Crystal & Symmetry & System & experiment & Theory & Remark & Result \\
\hline
B1 SrS & - & +1% uniaxial strain along [001], other dimensions held & - & PBEsol & doubtful & electron effective mass m* 0.40 m_e \\
B$_2$NP & P3m1 & +1.5% biaxial strain in the (0001) plane & - & LDA & - & hole effective mass m$_h$* harmonically averaged over directions 0.339 m_e \\
B$_4$P$_3$N & P$\bar{4}$3m & - & - & PBEsol & - & H$_V$ (empirical estimate) 27.84 GPa; longitudinal sound speed in the polycrystalline material 11.92 km/s; speed of sound (shear waves, polycrystal) 7.702 km/s; elastic Debye temperature θ$_D$ 1167 K \\
TaGeC$_2$ & R3m & - & - & PET-OMat-S (machine-learned potential) & - & lowest zone-center optical phonon frequency (negative if imaginary) 99.34 1/cm \\
intermetallic MgAu & P4/nmm & on the lattice of TiAu & - & r2SCAN & - & basal-plane ρλ 8.594 10⁻¹⁶ Ω m²; c-axis resistivity–mean free path product 10.68 10⁻¹⁶ Ω m² \\
zinc-blende BeSe & F-43m & - & - & PBE & - & hole effective mass m$_h$* harmonically averaged over directions 0.361 m_e; shear modulus (VRH average) 53.41 GPa; aggregate Young's modulus Y (VRH) 129.7 GPa; elastic stiffness c11 127.7 GPa; elastic stiffness c12 49.67 GPa \\
Nb$_2$AlC MAX phase & P6$_3$/mmc & -3% biaxial strain in the (10-10) plane & - & PBEsol & - & near-Fermi-level density of states (DOS, window half-width ≈ 0.2 eV) 0.390 states/eV per atom; E(ε) − E(0) 31.41 meV atom⁻¹; mean in-plane stress σ$_∥$ (positive = tensile) -11.98 GPa \\
tantalum vanadium molybdenum carbide (Ta$_2$VMoC$_2$) & P3m1 & - & - & r2SCAN & - & mean atomic volume 12.7 Å^3/atom \\
hexagonal VB$_2$ & - & - & - & PBEsol & - & basal-plane ρλ 7.546 10⁻¹⁶ Ω m²; c-axis resistivity–mean free path product 6.466 10⁻¹⁶ Ω m² \\
hcp Cd & - & -0.8% uniaxial strain along [0001] & unstrained Cd (P63/mmc): resistivity 6.8 μΩ cm (in the basal plane, 298 K); unstrained Cd (hcp, P63/mmc): electron–phonon coupling constant 0.38; unstrained Cd (hexagonal, P63/mmc): resistivity 7.73 μΩ cm (single crystal, along c, 273 K) & r2SCAN & - & lowest zone-center optical phonon frequency (negative if imaginary) 35.94 1/cm; phonon resistivity ρ$_{ph}$ perpendicular to c at T = 300 K 10.87 uOhm cm; c-axis resistivity due to electron-phonon scattering at 300 K 17.37 uOhm cm; e-ph coupling constant 0.742; electronic mean free path at T = 300 K 10.64 nm \\
fcc VH$_2$ & - & - & - & PBE & - & near-Fermi-level density of states (DOS, window half-width ≈ 0.2 eV) 0.485 states/eV per atom; mean magnitude of the group velocity on the Fermi surface 3.365 10⁵ m/s \\
ZnTe & F-43m & +1% uniaxial strain along [111] & unstrained ZnTe (F-43m): hole mass 0.6 m_e (300 K) & PBE+D3 & - & hole effective mass m$_h$* harmonically averaged over directions 0.188 m_e; E(ε) − E(0) 0.627 meV atom⁻¹; uniaxial stress (tension positive) 0.781 GPa \\